Calculated properties

Q: What does B3LYP-D4/C-PCM give for the aqueous cleavage of the Ge-Ge bond of Ge(GeH3)3-GeH3 (a cluster model of germanium) by water (helped by NH3) (3 further explicit waters, etchant at 1 mol/L, direct path with no adduct) (remark: this method missed its lab check; ωB97M-V's barriers for Ge and SiGe are far above those from measured etch rates)?
A: The ΔG at 25 °C from the lower to the upper of the two points defining the ωB97M-V barrier is 145.4 kJ mol⁻¹.